Calculated properties

Calculations on a Mg adatom on Pt(111) with r2SCAN+rVV10 (remark: this method missed its lab check on metal adatoms; the program warned about an electronic state) yield an adsorption energy relative to the free atom (negative = bound) of -3.507 eV.

With harmonic transition-state theory on r2SCAN+rVV10//rev-vdW-DF2, we obtain for the reaction Ru(tmm)(CO)3* → Ru(tmm)(CO)2* + CO* on Al-terminated RuAl(100) precovered with 16.1 H per nm² (1.61 nm² cell, tmm: trimethylenemethane) (remark: the same calculation in rev-vdW-DF2 missed its lab check on clean surfaces' barriers; may be too fast, as any rise to the separated fragments isn't counted) a log10 k_fwd (s⁻¹) at 200 °C of 4.1, a log10 k_fwd (s⁻¹) at 300 °C of 5.5, a log10 k_fwd (s⁻¹) at 400 °C of 6.5 and a log10 of the reactive uptake coefficient at 300 °C, excluding site blocking by the layer of 0.0.

Calculations on an O vacancy with 2 N in place of 2 O beside it near the interface of orthorhombic Hf0.5Zr0.5O2(100) on amorphous Al2O3 (within non-crystalline Al2O3, 0.0 Å from interface no. 1) with HSE06 hybrid DFT (remark: one site in one model; involves a charge at which two N have bonded as N2 or its anion) yield a total spin magnetic moment (q = +2) of 0.00 μ_B.

Calculations on the reaction N-TiI3* + NH3 → N-TiI2(NH2)* + HI (co-reactant's ligand exchange; following N-H* + TiI4 → N-TiI3* + HI; the grafted Ti is bonded to one N and two NH of the surface) on TiN(111) with a full monolayer of NH in the next-layer N positions (0.93 nm² surface cell) with RPBE//r2SCAN+rVV10 (remark: r2SCAN+rVV10 missed its lab check on barriers; a higher saddle may lie on the way; the reference surface isn't in its lowest form) yield an activation barrier relative to the adsorbed state of 1.77 eV, a TS energy vs. separated reactants of 1.41 eV, an Ea,rev (from an intermediate) of 0.33 eV and an overall activation energy, largest rise from any state to a later one, with desorption included of 1.77 eV.

With HISS, we obtain for a Si vacancy near the interface of SiO2 on Si0.75Ge0.25(110) strained to Si (2.9 Å into the Si0.75Ge0.25 from interface 1, at a site bonded to 2 Ge + 2 Si) (remark: one site in one model; includes a wider rearrangement of the stack; the carrier is trapped on other atoms nearby; its rebonding leaves an atom further out short of a bond; not converged with the cell's size; the same calculation in HSE06 missed its lab check) an effective U for charge state 0 of 0.93 eV and an effective U for charge state -1 of 0.16 eV.

With HSE06+D3(BJ)//r2SCAN+rVV10, we obtain for Cr/β-Si3N4(0001) (single adatom, clean surface) (remark: the same calculation in r2SCAN+rVV10 missed its lab check on metal adatoms; the adatom is metastable, as it's lower once it enters or rearranges the surface; it lies within the top layers, so is no ordinary adatom; functionals disagree on its spin; the surface is metastable, as it has a lower form) an adsorption energy relative to the free atom (negative = bound) of -3.796 eV.

Calculations on the thermal (non-plasma) ALD of Ni on Ni(111), a Ni(CH2CHCH2)Cp half-cycle followed by a H2 half-cycle (doses: 10 Pa for 2 s then 100 Pa for 10 s, with 5 s purges) with a mean-field microkinetic model on r2SCAN+rVV10//rev-vdW-DF2 (worse than guessing on published processes) (remark: this model missed its lab check; the model has no sink for the precursor's carbon, so any that stays limits growth; self-limited growth) yield a net Ni loading per cycle at T = 300 °C of 2.2 atoms/nm² and a net Ni loading per cycle at T = 400 °C of 2.2 atoms/nm².

Calculations on an O vacancy near the interface of ZrO2/SiO2 on Si(001) (1.7 Å into the amorphous SiO2 from interface 3, the second interface of SiO2 with ZrO2, at a site bonded to 2 Si) with HSE06 hybrid DFT (remark: one site in one model; one charge is only metastable; includes a wider rearrangement of the stack; not converged with the cell's size; this method missed its lab check) yield a thermodynamic transition level ε(+2/+1) relative to the Si valence band maximum of 1.21 eV, a trap depth below the Si conduction band, +2/+1 transition of -0.08 eV, a defect level (+2/+1) above EV of a-ZrO2 of 4.50 eV, a depth of the (+2/+1) defect level below the conduction band edge of amorphous ZrO2 of 0.56 eV, a defect level (+2/+1) above EV of a-SiO2 of 5.03 eV and a depth of the (+2/+1) defect level below the conduction band edge of amorphous SiO2 of 2.44 eV.

Calculations on AlH(N(CH3)2) adsorbed on Al/Cu-terminated θ-CuAl2(101) with rev-vdW-DF2 yield a net charge of the adsorbed species by Bader analysis of 0.08 e, an adsorption-induced work function shift Δφ for a surface area of 1.41 nm² per adsorbate of -0.42 eV and a maximum harmonic vibrational wavenumber of the adsorbate of 2998 cm^-1.

Calculations on gas-phase ligand exchange between HfH2F2 and SiH4 to form HfH3F and SiH3F with ωB97X-D3(BJ) yield a ΔSr(T = 298 K, P = 1 bar) of 7.6 J/(mol K) and a ΔZPE of reaction of -0.9 kJ/mol.

With r2SCAN meta-GGA, we obtain for the 14 non-hydroxyl O atoms (those within 4 Å of the defect) at two interstitial H from a split H2 (charge 0; as one H on metal and a hydroxyl; the metals nearest to either H are In at 1.9 Å, In at 2.1 Å, In at 2.6 Å, In at 2.6 Å and In at 3.1 Å) in In2O3 in the amorphous phase (remark: not checked against measurements; a learned potential made the glass; includes a lasting rearrangement of the glass) a mean initial-state chemical shift in O 1s binding energy with respect to the same sites in the defect-free host of -0.18 eV.

With r2SCAN+rVV10, we obtain for polar orthorhombic (Pca21) Hf0.75Zr0.25O2 with Ga on 12.5% of the cation sites and compensating vacancies on 3.12% of the O sites (fully relaxed Hf21Zr7Ga4O62 supercell, one special quasi-random structure) (remark: not checked against measurements) a theoretical VBM–CBM gap (counting any defect levels) of 4.4 eV.

Calculations on the transition state of the gas-phase silylation Ti(CH3)Cl3 + Si2Cl6 → Ti(SiCl3)(CH3)Cl2 + SiCl4 (singlet path) with ωB97X-D3(BJ) yield a bond-forming Si···Cl distance of 2.14 Å and a Mayer bond order between the bond-forming Si and Cl atoms of 0.91.

Calculations on subsurface interstitial P under the Si-terminated hexagonal MoSi2(10-11) surface (1.4 P atoms/nm², most stable site up to 2.15 Å deep) with BEEF-vdW on rescaled rev-vdW-DF2 geometries (remark: the same calculation in rev-vdW-DF2 missed its lab check on pure metals; a host atom moved far off its site; metastable, as a structure with a displaced host atom lies over 1 eV lower) yield an absorption energy of P relative to PH3(g) − 3/2 H2(g) (negative = exothermic) of 2.62 eV and an E − E(P on surface) of 3.90 eV.

Calculations on a hydrogen–tungsten defect pair (H(i)–W(Hf)) in m-HfO2 (spin state with total moment 1 μB for defect charge -2 and 0 μB for defect charge -3) with DD-r2SCAN (remark: such values missed their lab check) yield a Franck–Condon relaxation energy in charge state -2 after a vertical transition from charge state -3 of 0.94 eV, a Huang-Rhys parameter for charge state -2, from the relaxed geometry of charge state -3 of 26, an energy of the effective phonon mode at charge -2, 1D configuration coordinate for the -2/-3 transition of 29 meV, a Franck–Condon relaxation energy in charge state -3 after a vertical transition from charge state -2 of 0.90 eV, a Huang-Rhys parameter for charge state -3, from the relaxed geometry of charge state -2 of 24 and an energy of the effective phonon mode at charge -3, 1D configuration coordinate for the -2/-3 transition of 30 meV.

Calculations on the band of the bend of CH bonded to two C and Rh (mixed with the C-C stretch of CH bonded to two C and Rh; the 4th highest in wavenumber of 6 such; one mode per cell) at the reacting site after the step RuCp2 → Ru(C5H5)* + C5H5* on pristine Rh(111) slab (cell area 1.0 nm²) with r2SCAN+rVV10 (remark: not checked against measurements; the product may have lower forms) yield an absolute IR intensity A per cell (E-field perpendicular to the surface) of 0.0 km/mol.

With r2SCAN+rVV10, we obtain for the band of the bend of CH bonded to two C and Ru (the 7th highest in wavenumber of 8 such; one mode per cell) at the reacting site after the step Ru(chd)(CO)3 → Ru(chd)(CO)2* + CO (chd = 1,3-cyclohexadiene) on α-cristobalite SiO2(101) with 4.9 single silanols per nm² (1.6 nm² cell) (remark: such values missed their lab check in r2SCAN+rVV10; the product may have lower forms) a harmonic vibrational frequency of 926 cm^-1.

Calculations on an O vacancy (charge +2; 3.5 Å into the monoclinic HfO2 from the interface; nearest its centre are O at 0.4 Å, Hf at 2.0 Å and Hf at 2.1 Å) in a stack of monoclinic HfO2(001) on amorphous SiO2 with PBEsol on HSE06 geometries (remark: atoms' shifts narrowly missed their lab check; one small model of the interface; atoms move off their sites; the defect has rebonded away from its first site) yield a defect-induced O 1s BE shift in the initial-state approximation (one atom, 3.2 Å from the defect center) of 0.41 eV, an initial-state ΔBE(O 1s) due to the defect (avg. of 2 atoms, 3.7 Å from defect center) of 0.43 eV, a defect-induced Hf 4f BE shift without final-state effects (one atom 3.7 Å from the defect center, lower signed value of the 2 site types there) of 0.35 eV and a defect-induced initial-state Hf 4f binding-energy shift for one atom 3.7 Å from the defect center (higher-valued of 2 site types at that distance) of 0.57 eV.

With HSE06 ΔSCF on r2SCAN+rVV10 geometries, we obtain for an N atom (in C12H31MoN4; bonded to H, 2 C and Mo; donating an H bond to O) of reacted Mo(NtBu)2(NMe2)2 (turned into C12H31MoN4 (with H from the slab, on O)) on (OH + H)/Si(100)-(2×1) (one pair per dimer, all OH on one side of the row) (at a coverage of 0.42/nm²) (remark: not checked against measurements; the surface is metastable, as it has a lower form; other products may be lower) a shift in N 1s binding energy relative to N bonded to 2 C and Mo in the gas-phase Mo(NtBu)2(NMe2)2 molecule of 1.36 eV.

With HSE06 hybrid DFT, we obtain for a vacancy–cadmium defect pair (V(P)–Cd(Ga)) in zinc-blende GaP (F-43m, no. 216) (charge +1, spin 1/2, about Cs symmetry, nucleus: Ga with 4 P at 2.36 to 2.39 Å, 3.68 Å from the atom with the most spin, mean of 2 alike, the lower in isotropic coupling's size of 2 such) (remark: this charge is never the stable one) an atomic spin population (Voronoi partitioning) of 0.006 electrons, a s-orbital spin population in the atom's PAW sphere of 0.001 electrons, a p-projected spin magnetization within the atom's PAW sphere of 0.004 electrons and an integrated d spin density inside the atomic PAW sphere of 0.002 electrons.

With RPBE ΔSCF on r2SCAN+rVV10 geometries, we obtain for a surface W atom (bonded to 2 O, H and 10 W; 1.2 Å below the adsorbate-free surface's top heavy atom) beside the adsorbed product of the step H2O → OH* + H* (H2O dissociates at a bond to H) on W(110), with half a layer of O in threefold hollows (2×1) (coverage 0.88 per nm²) (remark: its lab check passed, but had no case like this; the product may have lower forms) a W 4f7/2 binding energy (referenced to the Fermi level, calibrated to one measured line) of 31.73 eV and an EB(W 4f7/2) − EB(substrate W 4f7/2) of 0.34 eV.

With LC-ωPBE-D3(BJ)/SMD//B3LYP-D4, we obtain for Si-N bond scission by aqueous H3PO4 in Si(NH2)3-NH2 (a model cluster for Si3N4) (plus 6 explicit H2O, etchant conc. 1 M, proceeding associatively) (remark: this method missed its lab check; the change with temperature is unreliable; ωB97M-V's Si-N barriers are far below those from measured etch rates) a log10 of the per-bond transition state theory rate in s⁻¹ at 80 °C in 1 M etchant of 6.0 and a log10 of the per-bond transition state theory rate in s⁻¹ at 160 °C in 1 M etchant of 7.7.

With PBEsol ΔSCF on r2SCAN+rVV10 geometries, we obtain for a C atom (bonded to 3 H, and to Ru of the surface) of intact adsorbed CH3 on Ru(0001)-(1×1)-H with H in all fcc hollows (at a coverage of 0.99/nm²) (remark: at best metastable, as a reacted form is lower) a C 1s binding energy (referenced to the Fermi level, calibrated to one measured line) of 282.85 eV.

Calculations on a vacancy–nitrogen defect pair (V(C)–N(C)) in 4H-SiC (one C(h) and one C(k) site, total magnetic moment 0 μB in charge state +1 and 1 μB in charge state 0, metastable configuration for charge 0) with r2SCAN meta-GGA (remark: the carrier changes its orbital on the way; such barriers missed their lab check, and real ones can be far lower) yield a Marcus electron-capture barrier, q = +1 of 0.03 eV, a classical h⁺ capture barrier (CCD curve crossing, q_initial = 0) of 0.84 eV and a hole capture barrier from Marcus theory (initial charge state 0) of 0.53 eV.

With HSE06 hybrid DFT, we obtain for zirconium incorporated on the aluminum sublattice (Zr(Al)) in α-Al2O3 (R-3c, no. 167) (spin state with total moment 1 μB for defect charge 0 and 2 μB for defect charge -1) (remark: such values missed their lab check) a free-to-bound emission linewidth at 0 K (hole capture in charge state -1) of 0.69 eV.

Calculations on dissolved K in RuTi (Pm-3m) (rich limits set by the pure elements or spontaneous vacancies, ignoring other compounds) with optB86b-vdW on r2SCAN geometries (remark: the same calculation in r2SCAN missed its lab check; may not be converged with the cell's size; this route is in doubt) yield an activation energy for Ti-vacancy-mediated diffusion at equilibrium under Ru-rich conditions, referenced to the most stable site of 4.53 eV and a Q (V_Ti mechanism, equilibrium, Ti-rich, from the most stable site) of 6.69 eV.

Calculations on the aqueous-phase oxidation of Si(SiH3)(OH)2-SiH3 (a model cluster for silicon) by HO2⁻ at the Si-Si bond (explicit solvation by 6 extra waters, 1 molar etchant, oxidation in more than one elementary step) with PBE0-D3(BJ)/SMD//B3LYP-D4 (remark: this method missed its lab check) yield a ΔGRC relative to isolated reactants (T = 25 °C) of -21.0 kJ/mol, a Gibbs energy of activation Δ‡G for TS1 measured from the isolated reactants (formation of the Si-O bond, 25 °C) of 22.5 kJ/mol, a Gibbs free energy of the intermediate (adduct) relative to the separated reactants at 25 °C of 4.8 kJ/mol, a ΔG‡ of TS2 for Si–O formation with Si–Si cleavage, O–O cleavage and H transfer at 25 °C, measured from the separated reactants of 15.5 kJ/mol and a Gibbs free energy of the product complex relative to the separated reactants at 25 °C of -535.5 kJ/mol.

With r2SCAN ΔSCF on r2SCAN+rVV10 geometries, we obtain for a Sn atom (in C6H18N3Sn; bonded to 3 N, and to 2 O of the surface) of the adsorbed product of the step O-H* + Sn(NMe2)4 → O-Sn(NMe2)3* + HNMe2 on hydroxylated wurtzite ZnO(10-10), with 3.0 terminal OH, 3.0 bridging OH and 3.0 H2O per nm² (coverage 0.75 per nm²) (remark: its lab check passed, but had no case like this; its calibration, in a metal, may not carry over; the product may have lower forms) a Sn 3d5/2 core ionization energy (relative to the vacuum level of the surface with no adsorbate, calibrated using one experimental peak) of 491.02 eV.

Calculations on gaseous GaMe(OSiMe3) (name: methyl(trimethylsiloxo)gallium) with binary-encounter-Bethe (BEB) theory on G0W0 levels//ωB97X-D3(BJ) (remark: this method missed its lab check) yield a peak electron-impact total ionization cross section (TICS) of 21.4 Å².

Calculations on nickel incorporated on the cadmium sublattice (Ni(Cd)) in wurtzite CdSe (P63mc, no. 186) with DD-RSH-CAM (remark: this method missed its lab check) yield an only stable charge state q of 0.00 e.

Calculations on cyclo[C(CH2CH2)CHCHCHCH]* → cyclo[C(CH2CH)CHCHCHCH]* + H* on Ir(100) with rev-vdW-DF2 yield a TS C···H distance (bond cleavage) of 1.50 Å, a TS imaginary mode frequency with a frozen slab (absolute value) of 698 cm^-1, a Q_ads^TS (Bader, net) of -0.29 e and a zero-point energy correction to the forward activation energy of -0.12 eV.

With r2SCAN meta-GGA, we obtain for a Zn atom (neighbours O at 1.95, 1.96 and 1.98 Å; nearest metal Zn at 2.72 Å; 1.78 Å from the defect) with the most spin in its sphere at an O vacancy (charge +1; the missing O was bonded to 4 Zn; nearest metals Zn at 1.8 Å, Zn at 2.1 Å, Zn at 3.1 Å, Zn at 3.2 Å and In at 3.4 Å) in a-InGaZnO (In:Ga:Zn = 1:1:4) (remark: a learned potential made the glass; it may ionize in a larger cell; this form is never the stable one in HSE06) a s-orbital spin population in the atom's PAW sphere of 0.061 electrons, a p-projected spin density integrated over the atomic PAW sphere of 0.051 electrons and an on-site d spin population (PAW sphere) of 0.006 electrons.